DFT results

gas-phase dissociative ionization e⁻ + BeMe2 → BeMe + CH3⁺ + 2 e⁻ by B2GP-PLYP-D3(BJ)//ωB97X-D3(BJ) (remark: not checked against measurements) → thermochemical reaction threshold ΔE(0 K) 13.66 eV
gas-phase dissociative ionization e⁻ + MoCl3(NCMe) → MoCl3 + MeCN⁺ + 2 e⁻, NCMe: acetonitrile by PBE0-D3(BJ)//ωB97X-D3(BJ) (remark: not checked against measurements) → thermochemical reaction threshold ΔE(0 K) 12.60 eV
gas-phase dissociative electron attachment e⁻ + n-Si4H10 → Si2H5⁻ + Si2H5, parent molecule: tetrasilane by PBE0-D3(BJ)//ωB97X-D3(BJ) (remark: not checked against measurements) → thermochemical reaction threshold ΔE(0 K) 1.34 eV
gas-phase dissociative electron attachment e⁻ + MeNHNH2 → CH3NHNH + H⁻, parent molecule: methylhydrazine by B2GP-PLYP-D3(BJ)//ωB97X-D3(BJ) (remark: not checked against measurements) → thermochemical reaction threshold ΔE(0 K) 2.80 eV
gas-phase electron-impact dissociative ionization W(CO)4(NH3) + e⁻ → NH3⁺ + W(CO)4 + 2e⁻ by ωB97M-V//ωB97X-D3(BJ) (remark: not checked against measurements) → thermochemical reaction threshold ΔE(0 K) 11.63 eV
gas-phase dissociative electron attachment e⁻ + Ga(OEt) → Ga + OEt⁻ by CCSD(T)//ωB97X-D3(BJ) (remark: not checked against measurements) → thermochemical reaction threshold ΔE(0 K) 2.48 eV
gas-phase dissociative ionization e⁻ + Hacac → CH3C(OH)CHCO + CH3⁺ + 2 e⁻, parent molecule: acetylacetone (enol) by CCSD(T)//ωB97X-D3(BJ) → thermochemical reaction threshold ΔE(0 K) 13.58 eV
the gas-phase dissociative electron attachment e⁻ + SrI → Sr + I⁻ by PBE0-D3(BJ)//ωB97X-D3(BJ) (remark: not checked against measurements; the neutral has a lower form) → thermochemical reaction threshold ΔE(0 K) 0.06 eV